- orthorhombic Zr2NiC [Cmcm, no. 63]: r2SCAN dNN(Zr–C) 2.27 angstrom, distance between nearest nickel atoms 2.41 angstrom
- tetragonal ZrNiBC [P4/nmm, no. 129]: r2SCAN Zr 4d PDOS per atom integrated over occupied states 2.8, occupied Zr 4d band centre relative to EF -3.95 eV, Ni 3d PDOS per atom integrated over occupied states 8.8, occupied Ni 3d band centre relative to EF -2.71 eV, B 2p PDOS per atom integrated over occupied states 2.6, occupied B 2p band centre relative to EF -5.11 eV